First-principles data

formula  case  method  remark  log₁₀ of the reaction probability per gas-surface collision at 300 °C, without blocking by the layer
the reaction Al(CH3)3* → Al(CH3)2* + CH3* on Mo(321) precovered with 6.3 Br per nm²  1.11 nm² cell  harmonic transition-state theory on optB88-vdW//rev-vdW-DF2  the same calculation in rev-vdW-DF2 missed its lab check on clean surfaces' barriers; may be too fast, as any rise to the separated fragments isn't counted  -4.4
reaction Ir(cod)(Cp)* → Ir(cyclo[CCH2CH2CHCHCH2CH2CH])(Cp)* + H* on Ir(111) precovered with 7.4 O per nm²  1.61 nm² cell, cod: 1,5-cyclooctadiene  harmonic transition-state theory on RPBE//rev-vdW-DF2  the barrier may be too high, as the path starts above the reactants' lowest state; any barrier to entering the layer is left out; may be too fast, as any rise to the separated fragments isn't counted  -21.6
CH3CH(CH3)OH* → CH3CH(CH2)OH* + H* step on the (0001) facet of Ru precovered with 1.3 DMBD per nm²  1.59 nm² cell, dmbd: 2,3-dimethylbutadiene  harmonic transition-state theory on rev-vdW-DF2  this method missed its lab check on clean surfaces' barriers; any barrier to entering the layer is left out; may be too fast, as any rise to the separated fragments isn't counted  -3.1
the reaction Si2H6* → 2 SiH3* on Rh(211) precovered with 1.7 hfac per nm²  1.78 nm² cell, hfac: hexafluoroacetylacetonate  harmonic transition-state theory on RPBE//rev-vdW-DF2  the layer has a lower arrangement that the search missed; the layer rearranges into a higher form than its reference, and a lower one may exist; the search may have missed a lower arrangement of the layer; the path may rise further; only an estimate, as no saddle converged  -13.1